Computed values

We ran HSE06 on H_i at the CoSi$_2$(001)/Si$_{0.5}$Ge$_{0.5}$(001) interface (sheet concentration of 1.62×10¹⁴ atoms/cm²) (remark: a nearly equal site gives another shift; an idealized interface; the same calculation in r2SCAN failed its lab check) and found that its shift of the electron barrier (doped less clean) is 0.14 eV.

We ran r2SCAN on platinum contact on GaN, Pt(001)/GaN(0001), with antimony on the nitrogen site at the interface (sheet concentration of 1.42×10¹⁴ atoms/cm²) (remark: a nearly equal site gives another shift; carriers limit the shift; a lone dopant may differ; an idealized interface; this method failed its lab check on Si and Ge) and found that its shift of the electron barrier (doped less clean) is -1.00 eV.

We ran HSE06 on O in place of N at the interface of Pd(001) on GaN(0001) (1.42×10¹⁴ per cm²) (remark: a coarse k-mesh; a lone dopant may differ; an idealized interface; the same calculation in r2SCAN failed its lab check on Si and Ge) and found that its shift of the electron barrier (doped less clean) is -0.16 eV.

When TiSi(111)/Si(001) interface with N substituted for Si (sheet concentration of 1.12×10¹⁴ atoms/cm²) is calculated with HSE06 (remark: another sort of site lies lower; a coarse k-mesh; an idealized interface; the same calculation in r2SCAN failed its lab check), the shift of the electron barrier (doped less clean) is 0.07 eV.

We ran HSE06 on Pt in place of Co at the interface of CoSi2(001) on Si(001), with half a plane of Co (1.69×10¹⁴ per cm²) (remark: an idealized interface; the same calculation in r2SCAN failed its lab check) and found that its shift of the electron barrier (doped less clean) is -0.15 eV.

When platinum substitution for erbium at the Er$_3$Si$_5$(0001)/Si(111) interface (sheet concentration of 1.3×10¹⁴ atoms/cm²) is calculated with HSE06 (remark: another sort of site lies lower; a coarse k-mesh; an idealized interface; the same calculation in r2SCAN failed its lab check), the shift of the electron barrier (doped less clean) is 0.18 eV.

We ran r2SCAN on S in place of Si at the interface of Ti5Si3(0001) on Si(111) (0.49×10¹⁴ per cm²) (remark: another sort of site lies lower; an idealized interface; this method failed its lab check) and found that its shift of the electron barrier (doped less clean) is -0.01 eV.

When interstitial H at the TiSi(010)/Si(110) interface (sheet concentration of 1.59×10¹⁴ atoms/cm²) is calculated with r2SCAN (remark: an idealized interface; this method failed its lab check), the shift of the electron barrier (doped less clean) is 0.06 eV.

When La in place of Ti at the interface of C49-TiSi2(010) on Si(001) (0.84×10¹⁴ per cm²) is calculated with r2SCAN (remark: an idealized interface; this method failed its lab check), the shift of the electron barrier (doped less clean) is 0.01 eV.

When S impurity on the N site at the interface between HfN(111) and GaN(0001) (sheet concentration of 2.85×10¹⁴ atoms/cm²) is calculated with r2SCAN (remark: carriers limit the shift; includes band bending; a lone dopant may differ; an idealized interface; this method failed its lab check on Si and Ge), the shift of the electron barrier (doped less clean) is -0.09 eV.

When H as an interstitial at the interface of Ti5Si3(10-11) on Si(001) (0.56×10¹⁴ per cm²) is calculated with r2SCAN (remark: an idealized interface; this method failed its lab check), the shift of the electron barrier (doped less clean) is 0.00 eV.

When zirconium substitution for nickel at the NiSi(100)/Si(111) interface (sheet concentration of 0.65×10¹⁴ atoms/cm²) is calculated with r2SCAN (remark: another sort of site lies lower; an idealized interface; this method failed its lab check), the shift of the electron barrier (doped less clean) is 0.03 eV.

We ran HSE06 on Mo(110)/4H-SiC(0001) interface with P on the Si site (sheet concentration of 1.22×10¹⁴ atoms/cm²) (remark: a lone dopant may differ; an idealized interface; the same calculation in r2SCAN failed its lab check on Si and Ge) and found that its shift of the electron barrier (doped less clean) is -0.11 eV.

When MoSi$_2$(001)/Si(110) interface with As substituted for Si (sheet concentration of 1.59×10¹⁴ atoms/cm²) is calculated with HSE06 (remark: a nearly equal site gives another shift; an idealized interface; the same calculation in r2SCAN failed its lab check), the shift of the electron barrier (doped less clean) is -0.38 eV.

We ran HSE06 on Si(001)/TiN(001) heterointerface with Sn atoms occupying Si sites (sheet concentration of 1.35×10¹⁴ atoms/cm²) (remark: a coarse k-mesh; an idealized interface; the same calculation in r2SCAN failed its lab check) and found that its shift of the electron barrier (doped less clean) is -0.01 eV.

We ran r2SCAN on P in place of Si at the interface of TiN(111) on Si(111) (0.65×10¹⁴ per cm²) (remark: an idealized interface; this method failed its lab check) and found that its shift of the electron barrier (doped less clean) is -0.02 eV.

We ran r2SCAN on O in place of C at the interface of Mo(110) on 4H-SiC(0001) (1.22×10¹⁴ per cm²) (remark: an idealized interface; this method failed its lab check on Si and Ge) and found that its shift of the electron barrier (doped less clean) is -0.12 eV.

When Sb-for-Ge/Si substitution at the PtSi(110)/Si$_{0.5}$Ge$_{0.5}$(111) heterointerface (sheet concentration of 1.25×10¹⁴ atoms/cm²) is calculated with HSE06 (remark: the Fermi level reaches a band edge; a lone dopant may differ; an idealized interface; the same calculation in r2SCAN failed its lab check), the shift of the electron barrier (doped less clean) is -0.21 eV.

When Si(001)/NiSi(001) heterointerface with B atoms occupying Si sites (sheet concentration of 0.56×10¹⁴ atoms/cm²) is calculated with r2SCAN (remark: another sort of site lies lower; an idealized interface; this method failed its lab check), the shift of the electron barrier (doped less clean) is 0.00 eV.

We ran r2SCAN on F as an interstitial at the interface of TiN(001) on Si(001) (0.67×10¹⁴ per cm²) (remark: an idealized interface; this method failed its lab check) and found that its shift of the electron barrier (doped less clean) is 0.01 eV.

We ran r2SCAN on C54-TiSi$_2$(311)//Si(111) interface, W on Ti site (sheet concentration of 0.43×10¹⁴ atoms/cm²) (remark: a nearly equal site gives another shift; an idealized interface; this method failed its lab check) and found that its shift of the electron barrier (doped less clean) is -0.01 eV.

We ran r2SCAN on H as an interstitial at the interface of TiN(001) on In0.5Ga0.5As(001) (1.44×10¹⁴ per cm²) (remark: the Fermi level reaches a band edge; an idealized interface; this method failed its lab check on Si and Ge) and found that its shift of the electron barrier (doped less clean) is 0.31 eV.

We ran r2SCAN on Sb_Si substitutional defect at the Si(111)/C49-TiSi$_2$(131) interface (sheet concentration of 1.3×10¹⁴ atoms/cm²) (remark: an idealized interface; this method failed its lab check) and found that its shift of the electron barrier (doped less clean) is -0.15 eV.

When Si(001)/TiN(001) heterointerface with Te atoms occupying Si sites (sheet concentration of 1.35×10¹⁴ atoms/cm²) is calculated with r2SCAN (remark: a lone dopant may differ; an idealized interface; this method failed its lab check), the shift of the electron barrier (doped less clean) is 0.05 eV.

When S-for-Ge/Si substitution at the Ti$_5$Si$_3$(0001)/Si$_{0.5}$Ge$_{0.5}$(111) heterointerface (sheet concentration of 1.88×10¹⁴ atoms/cm²) is calculated with HSE06 (remark: another sort of site lies lower; a lone dopant may differ; an idealized interface; the same calculation in r2SCAN failed its lab check), the shift of the electron barrier (doped less clean) is -0.05 eV.

We ran r2SCAN on CoSi$_2$(001)/Si(001) interface, sevenfold-coordinated structure, with Pd substituted for Co (sheet concentration of 1.69×10¹⁴ atoms/cm²) (remark: an idealized interface; this method failed its lab check) and found that its shift of the electron barrier (doped less clean) is -0.05 eV.

When Se-for-Ge/Si substitution at the Ti$_5$Si$_3$(0001)/Si$_{0.5}$Ge$_{0.5}$(111) heterointerface (sheet concentration of 0.63×10¹⁴ atoms/cm²) is calculated with r2SCAN (remark: another sort of site lies lower; an idealized interface; this method failed its lab check), the shift of the electron barrier (doped less clean) is -0.01 eV.

We ran r2SCAN on N in place of Si at the interface of MoSi2(110) on Si(111) (1.95×10¹⁴ per cm²) (remark: another sort of site lies lower; an idealized interface; this method failed its lab check) and found that its shift of the electron barrier (doped less clean) is 0.06 eV.

We ran r2SCAN on H_i at the Pd(001)/GaN(0001) interface (sheet concentration of 0.71×10¹⁴ atoms/cm²) (remark: an idealized interface; this method failed its lab check on Si and Ge) and found that its shift of the electron barrier (doped less clean) is -0.01 eV.

When ZrSi$_2$(010)/Si(001) interface with P substituted for Si (sheet concentration of 0.42×10¹⁴ atoms/cm²) is calculated with r2SCAN (remark: an idealized interface; this method failed its lab check), the shift of the electron barrier (doped less clean) is -0.01 eV.

We ran HSE06 on interfacial O interstitial, NiGe(001) on Ge(001) (sheet concentration of 1.03×10¹⁴ atoms/cm²) (remark: another sort of site lies lower; the Fermi level reaches a band edge; a coarse k-mesh; an idealized interface; the same calculation in r2SCAN failed its lab check) and found that its shift of the electron barrier (doped less clean) is -0.05 eV.

When H as an interstitial at the interface of CoSi2(110) on Si(110) (0.8×10¹⁴ per cm²) is calculated with r2SCAN (remark: an idealized interface; this method failed its lab check), the shift of the electron barrier (doped less clean) is 0.04 eV.